Computed values

The (2-10) surface of Ti6VO12 (P1) was studied in DFT (r2SCAN), where its surface energy per unit area equals 1.03 J/m2.
Within DFT (r2SCAN), the (100) surface of MoOs8Ir (Amm2) is found to have a surface energy per unit area of 3.07 J/m2.
Within DFT (r2SCAN), the (011̄2) surface plane of Pt₃AlO₂ (No. 166) is found to have a surface energy per unit area of 1.46 J/m2.
Within DFT (r2SCAN), the (001) surface plane of Y₂Fe₃CoSi₄ (No. 129) is found to have a surface energy per unit area of 1.85 J/m2.
The (110) surface of Ca2SnS4 (C2/m) was studied in r²SCAN+rVV10 (remark: perhaps lowered by a distortion), where its surface energy per unit area equals 0.19 J/m2.
Within DFT (r2SCAN), the (001) surface plane of Zn₂SiO₄ (No. 91) (remark: may be polar) is found to have a surface energy per unit area of 1.64 J/m2.
Within DFT (r2SCAN), the (110) surface plane of Be₃SiB₂ (No. 122) is found to have a surface energy per unit area of 1.88 J/m2.
Within r²SCAN+rVV10, the (110) surface plane of V₃Tc₄Mn (No. 229) is found to have a surface energy per unit area of 3.32 J/m2.
The (010) surface plane of BN (No. 38) was studied in DFT (r2SCAN), where its surface energy per unit area equals 0.48 J/m2.
The (100) surface plane of Mn₄Co₈Si₃B (No. 221) was studied in DFT (r2SCAN), where its surface energy per unit area equals 2.23 J/m2.
Within DFT (r2SCAN), the (111) surface of Ba5PbNb2S10 (Fmm2) is found to have a surface energy per unit area of 0.41 J/m2.
The (113) surface plane of Mn₄IrAl (No. 38) was studied in DFT (r2SCAN), where its surface energy per unit area equals 1.69 J/m2.
Within DFT (r2SCAN), the (001) surface of BeB10C4 (C2) is found to have a surface energy per unit area of 2.54 J/m2.
The (-111) surface of V12Cu3Ga4AlN4 (P1) was studied in DFT (r2SCAN), where its surface energy per unit area equals 2.55 J/m2.
The (022̄1) surface plane of Y₂Mn₃Ga (No. 166) was studied in DFT (r2SCAN), where its surface energy per unit area equals 1.40 J/m2.
The (001) surface of Co3Si (Cmcm) was studied in DFT (r2SCAN), where its surface energy per unit area equals 2.37 J/m2.
Within DFT (r2SCAN), the (114) surface plane of Zr₄PtGa₃ (No. 44) is found to have a surface energy per unit area of 1.79 J/m2.
The (111) surface plane of V₂Co₃RhGa₂ (No. 224) was studied in DFT (r2SCAN), where its surface energy per unit area equals 2.53 J/m2.
The (111) surface plane of Mg₄CoNi (No. 216) was studied in DFT (r2SCAN), where its surface energy per unit area equals 1.05 J/m2.
Within DFT (r2SCAN), the (105) surface plane of Fe₅B₃ (No. 140) is found to have a surface energy per unit area of 2.80 J/m2.
The (110) surface of RuRe2O6 (P42/mnm) was studied in DFT (r2SCAN), where its surface energy per unit area equals 1.29 J/m2.
Within DFT (r2SCAN), the (301) surface plane of Pd₈Pb (No. 139) is found to have a surface energy per unit area of 1.32 J/m2.
Within DFT (r2SCAN), the (110) surface plane of Na₂NiAlO₄ (No. 74) is found to have a surface energy per unit area of 0.77 J/m2.
The (100) surface plane of Cs₁₀CrO₅(N₃)₅F (No. 1) (no spin) was studied in r²SCAN+rVV10 (remark: perhaps lowered by a distortion), where its surface energy per unit area equals 0.30 J/m2.